First-principles data

Fe2Ni (P-3m1) by WC (remark: doubtful: it includes the strain energy of another functional's geometry) → energy per atom referenced to the Cmme structure 43.97 meV per atom